Compound  Method  Calculated band gap [eV]  expt.
rhombohedral zinc orthogermanate  HSEsol  4.07  band gap 4.9 eV (300 K)